{"compound": "As2 Cu1 Y1 Zn1", "space_group": "P3m1, No. 156", "method": "HSE06+SOC", "equilibrium electron-hole pair density of the undoped crystal at 300 K [cm⁻³]": 6e+15, "equilibrium electron-hole pair density of the undoped crystal at 600 K [cm⁻³]": 8.2e+17, "equilibrium electron-hole pair density of the undoped crystal at 900 K [cm⁻³]": 6.2e+18}